Computed values

When tetragonal HfZrV$_2$O$_8$ (space group P422) is calculated with GGA-PBEsol, the DOS within ~0.4 eV of E$_F$ is 0.304 states/eV per atom, the spin polarisation near the Fermi level is 97.69 % and the largest atomic spin magnetic moment is 0.936 Bohr magnetons.
We ran MS-PBEl on Ag₇PrO₁₂ (space group No. 204) (uniaxial ε_[110] = +2.25%, ε_⊥ = 0) and found that its DOS within ~0.4 eV of E$_F$ is 0.312 states/eV per atom.
We ran r2SCAN+D3(BJ) on trigonal Mg$_4$BC (space group P$\bar{3}$m1) (P-3m1 order with 100% unlike pairs) and found that its DOS within ~0.4 eV of E$_F$ is 0.274 states/eV per atom.
When triclinic MnPd$_4$Cu (space group P$\bar{1}$) is calculated with vdW-DF-cx, the DOS within ~0.4 eV of E$_F$ is 0.766 states/eV per atom and the largest atomic spin magnetic moment is 3.689 Bohr magnetons.
We ran rev-vdW-DF2 on tetragonal Ru$_2$NiCuAl$_2$ (space group P4mm) (at 20 GPa) and found that its DOS within ~0.4 eV of E$_F$ is 0.782 states/eV per atom.
We ran GGA-PBEsol on orthorhombic Ti$_2$CrCN$_2$ (space group Fmm2) (at 8 GPa) and found that its DOS within ~0.4 eV of E$_F$ is 0.345 states/eV per atom and its largest atomic spin magnetic moment is 1.791 Bohr magnetons.
We ran HSE06 on monoclinic Nb$_4$Rh$_4$As$_3$P (space group Pm) and found that its DOS within ~0.4 eV of E$_F$ is 0.427 states/eV per atom.
We ran HSE12s on triclinic MnCoPd$_2$Ni$_8$ (space group P$\bar{1}$) and found that its DOS within ~0.4 eV of E$_F$ is 0.255 states/eV per atom, its spin polarisation near the Fermi level is -19.92 % and its largest atomic spin magnetic moment is 4.310 Bohr magnetons.
When monoclinic C$_{26}$H$_{12}$Br$_4$GaS$_{14}$ (space group P2$_1$/m) (-1.6% biaxial strain in the (001) plane) is calculated with rVV10, the DOS within ~0.4 eV of E$_F$ is 0.053 states/eV per atom, the strain energy is 0.544 meV/atom and the mean in-plane normal stress in the tension-positive convention is -0.386 GPa.
We ran WC on orthorhombic Ni$_5$In (space group Cmmm) (spins alternating (100) planes) and found that its DOS within ~0.4 eV of E$_F$ is 1.657 states/eV per atom and its largest atomic spin magnetic moment is 0.002 Bohr magnetons.
When tetragonal WMnFeGa (space group P$\bar{4}$2m) is calculated with GGA-PBEsol, the DOS within ~0.4 eV of E$_F$ is 0.548 states/eV per atom and the configurational energy (F$\bar{4}$3m ordering taken as zero) is 34.07 meV/atom.
We ran r2SCAN+D3(BJ) on trigonal Zr$_4$S$_2$Se$_5$Te (space group P3m1) (-0.75% biaxial strain in the (0001) plane) and found that its DOS within ~0.4 eV of E$_F$ is 0.195 states/eV per atom, its strain energy is 1.363 meV/atom and its mean in-plane normal stress in the tension-positive convention is -1.042 GPa.
When orthorhombic Mg$_3$HfTi$_2$Ag$_6$ (space group Cmmm) (-1% uniaxial strain along [100]) is calculated with GGA-PBEsol, the DOS within ~0.4 eV of E$_F$ is 0.726 states/eV per atom, the spin polarisation near the Fermi level is 3.69 %, the largest atomic spin magnetic moment is 0.713 Bohr magnetons, the strain energy is 0.444 meV/atom and the axial stress under uniaxial loading (tensile positive) is -0.623 GPa.
We ran LDA on monoclinic nickel gallium sulfide (NiGa$_2$S$_4$) (space group C2/m) and found that its DOS within ~0.4 eV of E$_F$ is 0.344 states/eV per atom and its largest atomic spin magnetic moment is 0.734 Bohr magnetons.
We ran r²SCAN on trigonal Pb$_3$TaZr$_2$O$_9$ (space group P$\bar{3}$m1) and found that its DOS within ~0.4 eV of E$_F$ is 0.320 states/eV per atom.
We ran BEEF-vdW on Hf7SiC2N2 (space group Pmm2) and found that its DOS within ~0.4 eV of E$_F$ is 0.498 states/eV per atom.
When Hf7AlC2N2 (space group Pmm2) is calculated with BEEF-vdW, the DOS within ~0.4 eV of E$_F$ is 0.496 states/eV per atom.
When orthorhombic Pt$_5$Al$_6$ (space group Immm) is calculated with SCAN (remark: doubtful: the average over energy may be far from the value at the Fermi level itself, and can even change the other way), the DOS within ~0.4 eV of E$_F$ is 0.293 states/eV per atom.
We ran HSE06 on orthorhombic Zr$_6$FeMg$_5$ (space group Immm) and found that its DOS within ~0.4 eV of E$_F$ is 0.541 states/eV per atom.
We ran GGA-PBEsol on triclinic Os$_9$O$_{10}$ (space group P$\bar{1}$) (on the lattice of Fe9O10) and found that its DOS within ~0.4 eV of E$_F$ is 0.512 states/eV per atom.
We ran AM05 on orthorhombic Pd$_5$AuCu$_8$ (space group Amm2) (at 10 GPa) and found that its DOS within ~0.4 eV of E$_F$ is 0.433 states/eV per atom.
When orthorhombic Ta$_5$CoRu$_5$Pt (space group Imm2) (+2.25% shear strain between [010] and [001]) is calculated with HSE06, the DOS within ~0.4 eV of E$_F$ is 0.481 states/eV per atom.
When HfCo6Ge6 (space group P6/mmm) is calculated with HSE06, the DOS within ~0.4 eV of E$_F$ is 0.325 states/eV per atom.
We ran WC on monoclinic Mg$_2$Ta$_3$O$_8$ (space group C2/m) (remark: doubtful: a missing or small moment may come from starting with too little spin, or none) and found that its DOS within ~0.4 eV of E$_F$ is 0.258 states/eV per atom.
We ran r2SCAN+rVV10 on trigonal Mo$_2$Zr$_2$S$_5$Te$_3$ (space group P3m1) and found that its DOS within ~0.4 eV of E$_F$ is 0.386 states/eV per atom, its isotropic shear modulus μ (Hill approximation) is 16.00 GPa, its Hill-averaged Young's modulus is 42.47 GPa, its c$_{11}$ is 99.21 GPa, its c$_{12}$ is 62.54 GPa and its c$_{13}$ is 12.49 GPa.
We ran AM05 on orthorhombic MoCoPt$_2$ (space group Pmm2) (spins 90° spiral) and found that its DOS within ~0.4 eV of E$_F$ is 1.058 states/eV per atom, its largest atomic spin magnetic moment is 1.586 Bohr magnetons and its E − E(parallel-spin start) is 18.32 meV per Co atom.
We ran r²SCAN on monoclinic Ba$_4$Mo$_2$SO$_7$ (space group C2/m) and found that its DOS within ~0.4 eV of E$_F$ is 0.390 states/eV per atom.
We ran LDA on monoclinic W$_2$Pt$_2$S$_6$TeSe (space group Cm) and found that its DOS within ~0.4 eV of E$_F$ is 0.359 states/eV per atom.
We ran WC on trigonal ZrTiN$_2$ (space group P3m1) and found that its DOS within ~0.4 eV of E$_F$ is 0.374 states/eV per atom.
When hexagonal WTa$_3$Te$_8$ (space group P$\bar{6}$m2) is calculated with HSEsol, the DOS within ~0.4 eV of E$_F$ is 0.423 states/eV per atom.
When tetragonal SrBi$_4$O$_6$Br$_2$ (space group I4/mmm) is calculated with r2SCAN+D3(BJ), the DOS within ~0.4 eV of E$_F$ is 0.138 states/eV per atom, the isotropic shear modulus μ (Hill approximation) is 29.89 GPa, the Hill-averaged Young's modulus is 73.81 GPa, the c$_{11}$ is 126.7 GPa, the c$_{12}$ is 74.57 GPa and the c$_{13}$ is 23.05 GPa.
When triclinic C$_{18}$H$_{12}$AgS$_{12}$ (space group P$\bar{1}$) is calculated with HSE06+D3(BJ), the DOS within ~0.4 eV of E$_F$ is 0.108 states/eV per atom.